Simulation summary

compound  space group  case  functional  remark  result  observed
K2TiTeO6  R3  (11-20) surface  r2SCAN+rVV10  a learned potential puts a cut that couldn't be used 0.24 J/m² lower  semi-local DFT electron affinity (EA) 3.78 eV; semilocal IP 6.77 eV  -
Na$_{2}$O  Fm$\bar{3}$m  -  r2SCAN+rVV10  -  ρ$_{calc}$ 2.50 g/cm³; cohesive energy 3.09 eV atom⁻¹  density = 2.395 g/cm³, cohesive energy = 210.3 kcal/mol (experimental atomization energy per formula unit)